Computed values

When Zn in place of one Ru atom 4.2 Å below the Ru/Si-terminated CsCl-type RuSi(110) surface is calculated with r²SCAN+rVV10 on rescaled rev-vdW-DF2 geometries (remark: the same calculation in rev-vdW-DF2 missed its lab check on pure metals), the substitutional formation energy E_form (Zn supplied by solid zinc, Ru removed to solid ruthenium) is 3.10 eV.

When the reaction AlFBr₂(g) + e⁻ → AlFBr(g) + Br⁻(g) is calculated with CCSD(T)//ωB97X-D3(BJ) (remark: not checked against measurements), the 0 K thermochemical threshold energy is 0.98 eV.

We ran r²SCAN on HSE06 geometries on Nᵢ in monoclinic ZrO₂ (charge +2, spin 1/2, about C1 symmetry, nucleus: O with 1 N at 1.35 Å and 3 Zr at 2.24 to 2.46 Å, 1.35 Å from the atom with the most spin) (remark: in a test radical the isotropic part was over 25% off the all-electron value) and found that its ¹⁷O Fermi contact term is -25.6 MHz and its ¹⁷O axial hyperfine parameter b with A∥ = a + 2b is -26.4 MHz.

When the Σ3 (110) twist grain boundary in bcc Mo is calculated with r²SCAN + Landauer transport (remark: this method missed its lab check), the AR is 0.763 fΩ m², the average probability of electron reflection is 47.0 % and the conductance per area from the Landauer formula is 0.6152 ×10¹⁵ S/m².

When V_O defect in the interface region of a-Al₂O₃ on a-InGaZnO₄ (6.6 Å into the amorphous InGaZnO4 from interface 2, total charge +2, reaction: H in the O vacancy + H on a nearby anion → the vacancy + H2) is calculated with HISS + transition-state theory with a kT/h prefactor (remark: one path at one site in one model; the reactants have a lower arrangement; not checked against measurements), the log10 of the zero-point-energy-corrected forward reaction frequency in Hz (s⁻¹) at 125 °C is 8.8 and the log10 of the zero-point-energy-corrected forward reaction frequency in Hz (s⁻¹) at 400 °C is 10.7.

We ran HSE06 at r²SCAN's lattice on the Hᵢ–Hᵢ center in monoclinic ordered Hf₀.₅Zr₀.₅O₂ in Pc (polar orthorhombic phase, Hf and Zr in alternate (001) planes, charge 0, C1 symmetry, local vibrational mode: the highest of 4, mainly a stretch of H-H) and found that its harmonic wavenumber ν̃ is 4247 cm⁻¹.

We ran ωB97M-V//r²SCAN+rVV10 on SiH3(NMe2) adsorbed on bare anatase TiO2(101) (intact molecule, surface coverage 0.86 nm^-2) (remark: not checked against measurements) and found that its adsorption energy (negative if bound) is -1.23 eV.

When hexagonal BaGe₃ in P6₃/mmc (DFT-r2SCAN optimised crystal structure) is calculated with HSE06, the product of bulk resistivity and electron mean free path for current along a, with constant mean free path is 42.7 ×10⁻¹⁶ Ω m², the (ρ₀λ)_c, constant mean free path is 8.20 ×10⁻¹⁶ Ω m² and the ratio λ/⟨σ⟩ of mean free path to direction-averaged conductivity (constant λ) is 17.8 ×10⁻¹⁶ Ω m².

We ran LAK on r²SCAN geometries on an O atom (neighbours Zn at 1.95 Å (which has 4 O), In at 2.07 Å (6 O), In at 2.12 Å (5 O); 2.42 Å from the defect) at an O vacancy holding two H (charge +1; as two H on metals; the missing O was bonded to 3 In and 1 Zn; nearest metals In at 2.0 Å, Zn at 2.1 Å, In at 2.3 Å, In at 2.5 Å and Zn at 3.6 Å) in amorphous In-Ga-Zn oxide (In:Ga:Zn = 2:1:2) (remark: a learned potential made the glass; the structure isn't a minimum in HSE06; this form is never the stable one in HSE06) and found that its l = 0 component of the spin population in the atom's PAW augmentation sphere is 0.004 electrons and its p-orbital spin population in the atom's PAW sphere is 0.119 electrons.

We ran ωB97M-V//r²SCAN+rVV10 on the reaction O-H* + Hf(NMe2)4 → O-Hf(NMe2)3* + HNMe2 (Hf(NMe2)4 = tetrakis(dimethylamido)hafnium) at a full inhibitor layer of acetic acid (bound by AcOH + OH* → C2H3O2* + H2O; 5.4 per nm²), less one molecule per cell, on amorphous Al2O3 with 7.2 OH per nm² (1.11 nm² cell) (remark: not checked against measurements; from a constrained structure, not a true saddle; one patch of a glass that a learned potential made; the reference layer relaxed to a lower form; the slab has a lower form) and found that its apparent activation energy relative to the separated reactants is 0.90 eV and its reaction barrier from the adsorbed state is 2.00 eV.

When a C atom (bonded to 3 H and C) of intact adsorbed EtOH on fluorinated m-HfO₂(1̄11) slab with 18.3 F atoms per nm² of surface (adsorbed at an areal density of 0.76/nm²) is calculated with HSE06 ΔSCF on r²SCAN+rVV10 geometries (remark: its lab check passed, but had no case like this; the surface is metastable, as it has a lower form; a bond of the surface opens), the C 1s core-electron binding energy (CEBE) from the adsorbate-free substrate's vacuum level on a scale anchored to one measured line is 291.10 eV.

We ran ωB97X-D3(BJ) on gaseous NBr⁺ (doublet, cation of: nitrogen monobromide) and found that its q_Hirshfeld(N) is 0.21 e, its q_Hirshfeld(Br) is 0.79 e, its Hirshfeld spin density on N is 0.81 and its Hirshfeld spin density on Br is 0.19.

We ran r²SCAN-D4//ωB97X-D3(BJ) on dissociative ionization of gas-phase Ga(O)H by electron impact to give GaH⁺ + O + 2e⁻ (remark: not checked against measurements) and found that its 0 K thermochemical threshold energy is 12.90 eV.

When the gas-phase dissociative ionization e⁻ + Sn(hmds)2 → Sn(hmds) + hmds⁺ (rearranged) + 2 e⁻ (hmds: bis(trimethylsilyl)amido) is calculated with ωB97M-V//ωB97X-D3(BJ) (remark: not checked against measurements), the 0 K thermochemical threshold energy is 8.96 eV.

When Y on Ga's site in ZnInGaO4 in R3m (ordered model, neutral, 1e20 defects/cm³) is calculated with PBEsol (partly with r²SCAN force constants) + T-matrix and Boltzmann transport (remark: the same calculation in r2SCAN missed its lab check; the real, disordered material conducts heat much less well), the phonon thermal conductivity normal to the c-axis at 300 K is 22.9 W/(m·K) and the κph(300 K) along c is 17.6 W/(m·K).

We ran r²SCAN+SOC on orthorhombic Li₂Rh₃B₂ in Pbam (r2SCAN-relaxed structure, c < a < b) and found that its specific Sharvin conductance, (111) plane is 0.360 ×10¹⁵ S/m².

When the gas-phase reaction e + RuO₂H₂ → RuO₂H⁺ + H + 2e with rearrangement of the fragment ion is calculated with ωB97M-V//ωB97X-D3(BJ) (remark: not checked against measurements; unsure, as CCSD(T) disagrees), the 0 K thermochemical threshold energy is 11.62 eV.

We ran B2GP-PLYP-D3(BJ)//ωB97X-D3(BJ) on the SbBr₂ + H channel of gas-phase SbHBr₂ dissociation (remark: not checked against measurements) and found that its BDE at 0 K is 2.47 eV.

When a Ga atom (bonded to 4 O at 1.80 to 1.91 Å) in non-crystalline In–Ga–Zn oxide with [In]:[Ga]:[Zn] = 1:2:1 (defect-free, melt-quenched sample 2) is calculated with LAK on r²SCAN geometries (remark: such values missed their lab check; a learned potential made the glass), the nuclear quadrupole coupling constant C_Q of ⁷¹Ga is 21.0 MHz.

We ran HISS on Cd_Si in 4H-SiC (h configuration on the Si sublattice, M(q = 0) = 2 μ_B, M(q = -1) = 1 μ_B) (remark: such values missed their lab check) and found that its emission FWHM at 0 K for electron capture in charge state 0 is 0.41 eV and its emission FWHM at 0 K for hole capture in charge state -1 is 0.34 eV.

When gaseous Nb(OH)4 (name: tetrahydroxoniobium) is calculated with binary-encounter-Bethe (BEB) theory on Hartree-Fock orbitals with an ωB97M-V threshold (remark: not checked against measurements; Hartree-Fock's electronic state may differ from DFT's), the electron-impact TICS at 8 eV is 0.0963 Å², the electron-impact TICS at 10 eV is 0.298 Å², the electron-impact TICS at 12 eV is 0.472 Å², the electron-impact TICS at 15 eV is 1.07 Å², the electron-impact TICS at 20 eV is 3.14 Å² and the electron-impact TICS at 30 eV is 6.58 Å².

We ran transition-state theory on r²SCAN+rVV10 on the reaction O-MoCl4* + H2 → O-MoHCl3* + HCl (co-reactant's ligand exchange; following O-H* + MoCl5 → O-MoCl4* + HCl; the grafted Mo is bonded to one O of the surface) on OH-terminated α-cristobalite SiO₂(101), 4.9 single SiOH/nm² (1.63 nm² supercell) (remark: this method missed its lab check on barriers) and found that its log10 r (r in s⁻¹ per free site), from the gas phase at 1 Torr and 100 °C is -8.5, its log10 r (r in s⁻¹ per free site), from the gas phase at 1 Torr and 200 °C is -6.0, its log10 r (r in s⁻¹ per free site), from the gas phase at 1 Torr and 300 °C is -4.4 and its log10 r (r in s⁻¹ per free site), from the gas phase at 1 Torr and 400 °C is -3.2.

When the gas-phase reaction Ga(iPr)3 → Ga(iPr)2 + iPr is calculated with a collision-limit estimate on PBE0-D3(BJ) (remark: not checked against measurements), the common logarithm of an upper bound on the high-pressure-limit rate constant in s⁻¹ at 200 °C is -7.5, the common logarithm of an upper bound on the high-pressure-limit rate constant in s⁻¹ at 300 °C is -2.6 and the common logarithm of an upper bound on the high-pressure-limit rate constant in s⁻¹ at 400 °C is 0.9.

When H2S adsorbed on hydroxylated wurtzite ZnO(10-10), with 3.0 terminal OH, 3.0 bridging OH and 3.0 H2O per nm² (coverage 0.75 per nm², intact) is calculated with r²SCAN+rVV10 (remark: not checked against measurements; at best metastable, as a reacted form is lower in r2SCAN+rVV10), the adsorption energy (negative if bound) is -0.40 eV.

We ran PBEsol on oxygen-deficient Ga-doped rutile TiO₂ (2 Ti-site Ga and 1 O vacancy in 8 f.u.) (lowest-energy config. found, film: (001), biaxial strain: +2%, SG P1, axes: ideal rutile with a ≤ b, single domain, const. strain, T = 0 K) (remark: the same calculation in r2SCAN+rVV10 missed its lab check; the cell is polar, so this may be a frozen ferroelectric's response; undoped rutile TiO2 comes out much too soft) and found that its relative permittivity normal to the film between −1 and +1 MV/cm is 55.1, its through-thickness polarization induced by a 1 MV/cm field (polarity with the weaker response) is 4.75 μC/cm2 and its electrostatic energy density stored at 1 MV/cm in the dielectrically stiffer direction along the film normal is 2.36 J/cm³.

When In_i in a-SiBCN:H (8% H) (charge state +1, averaged over cells) is calculated with HSE06 on r²SCAN geometries (remark: not checked against measurements; the glass is a bond-switching model; the guest binds to a flaw of the glass in some cells), the migration energy barrier to a distance of 10 Å, referenced to the lowest site is 1.78 eV.

When cubic CoSi₂ in Fm3̄m (fluorite, sheared on the (111) plane in the [1̄1̄2] direction, all other stresses relaxed to zero) is calculated with PBEsol, the true shear stress at a shear strain of 1.4% is 0.82 GPa, the true shear stress at a shear strain of 3.5% is 1.95 GPa, the true shear stress at a shear strain of 7% is 3.58 GPa and the true shear stress at a shear strain of 10.5% is 4.83 GPa.

When the gas-phase reaction Cr(CO)5(NCMe) → Cr(CO)5 + MeCN (NCMe: acetonitrile) is calculated with ωB97M-V//PBE0-D3(BJ) (remark: this method missed its lab check), the BDE at 298 K is 116.7 kJ mol⁻¹, the ΔGr at 298 K and 1 bar is 70 kJ mol⁻¹, the ΔGr at 500 K and 1 bar is 35 kJ mol⁻¹ and the ΔGr at 700 K and 1 bar is 1 kJ mol⁻¹.

We ran ωB97M-V//ωB97X-D3(BJ) on gaseous SiMe3(OiPr) (name: isopropoxytrimethylsilane) and found that its O 2p AO contribution to the ionized MO (vertical ionization) is 50 %, its C 2p AO contribution to the ionized MO (vertical ionization) is 38 % and its root-mean-square radius of the orbital emptied on vertical ionisation is 1.9 angstrom.

We ran optB86b-vdW on r²SCAN geometries on nickel diffusing by the vacancy mechanism in tetragonal CuAl₂ in I4/mcm (on the Al sublattice, in a pair with one Al vacancy) (remark: the same calculation in r2SCAN missed its lab check) and found that its extrinsic diffusion activation energy (fixed vacancy concentration) is 0.62 eV.

When the gas-phase dissociative ionization e⁻ + ZrF4(C2H4) → ZrF4 + C2H4⁺ + 2 e⁻ is calculated with ωB97M-V//ωB97X-D3(BJ) (remark: not checked against measurements), the 0 K thermochemical threshold energy is 10.56 eV.

When anatase TiO2 with 4 La for Ti and 2 O vacancies in 8 formula units (lowest arrangement found, stress-free, space group P21/c) is calculated with r²SCAN+rVV10 (remark: not checked against measurements; the anatase cell is probably only metastable; the anatase cell is partly reconstructed), the theoretical bandgap is 4.58 eV.